Formula	Symmetry	Case	Method	Remark	Volume per atom [Å³/atom]
barium chromium nickel arsenide (BaCrNiAs₂)	I-4m2	at 12 GPa	SevenNet-l3i5 (machine-learned potential)	doubtful: it relaxed to a cell whose proportions differ from the given one's by over 8%	18